Crystal; Space group; System; Functional; Remark; Static dielectric constant; lab value
cubic SrF₂; -; -; GGA-PBE; -; 7.8; static permittivity = 6.5 (300 K, 500 Hz to 100 GHz)
InScNP; P3m1; +2.25% biaxial strain in the (0001) plane; GGA-PBE; -; 17.0; -
H₄AsF; P6₃mc, hexagonal; -; GGA-PBE; -; 2.3; -
rock-salt KCl; Fm-3m; -; PBE+D3(BJ); -; 4.9; static permittivity = 4.68 (face-centered cubic, at 1 MHz)
InY₄N₅; R3̄m, rhombohedral; -; GGA-PBEsol; doubtful; 59.4; -
ordered Al₀.₅In₀.₅N; Cm, monoclinic; +1.5% (001) biaxial strain; r²SCAN; -; 10.5; -
vacancy-ordered double perovskite Cs₂TeCl₆; -; -1% (001) biaxial strain; GGA-PBEsol; -; 7.3; -
zinc-blende BeSe; -; shear strain of +4.5% between the [110] and [001] directions; GGA-PBEsol; -; 7.8; -
Al₃AsSb₂; Imm2, orthorhombic; -; GGA-PBEsol; doubtful; 13.2; -
B₂S₂Te; I4₁md, tetragonal; -; GGA-PBE; -; 9.1; -
α-AlLiO₂; R3̄m, rhombohedral; -; GGA-PBEsol; -; 11.2; -
BN; F-43m; +2% biaxial strain in the (001) plane, other dimensions held; GGA-PBE; -; 7.2; unstrained BN (zincblende, F-43m): static permittivity = 7.1
ordered WSe₀.₅Te₁.₅; P3m1, trigonal; -1.6% (0001) biaxial strain; PBE+D3(BJ); doubtful; 17.1; -
ZnCa₂N₂; I4/mmm, tetragonal; -; GGA-PBE; doubtful; 16.1; -
zinc-blende AlP; F-43m; +1.5% biaxial strain in the (001) plane; RPBE; -; 10.5; unstrained AlP (zincblende, F-43m): static permittivity = 9.8
Sn₃Ti₃N₈; P6̄, hexagonal; -; GGA-PBE; -; 16.6; -
ordered Sn₀.₂Si₀.₈C; P3m1, trigonal; +1.5% axial strain in the [112̄0] direction; GGA-PBEsol; -; 11.3; -
AgYOS; Pmm2; -; GGA-PBEsol; doubtful; 20.8; -
ordered In₀.₂₅Al₀.₇₅As; P4̄3m, cubic; -; GGA-PBE; doubtful; 13.1; -
CaPbTi2O6; P4mm; -; GGA-PBEsol; -; 77.4; Ca0.50Pb0.50TiO3 (alloy): static permittivity = 525 (298 K, approximate, ~80 nm thick polycrystalline film)
ordered Cs₀.₅K₀.₅Cl; R3̄m, rhombohedral; pressure: 6 GPa; GGA-PBEsol; -; 4.5; -
ordered Sc₀.₅Ga₀.₂₅Al₀.₂₅N; R3m, rhombohedral; pressure: 9 GPa; GGA-PBE; -; 39.7; -
Ba2ZrTiO6; Fm-3m; -; GGA-PBEsol; doubtful; 101.5; -
AlGa₂PAs₂; P3m1, trigonal; +1% (0001) biaxial strain; r2SCAN+D3(BJ)-ATM; -; 11.8; -